DFT results

HSE06 predicts that Cs3VTe4 (Pnma) has a calculated min. direct gap of 1.73 eV and a calculated E_g (with SOC) of 1.66 eV.
r2SCAN predicts that CaO11V4 (Cmcm) has a calculated min. direct gap of 2.55 eV.
r2SCAN predicts that NiO6TaV (C2/m) has a calculated min. direct gap of 1.78 eV and a calculated E_g (with SOC) of 1.74 eV.
r2SCAN gives GaO4V (I-4) a calculated min. direct gap of 3.98 eV.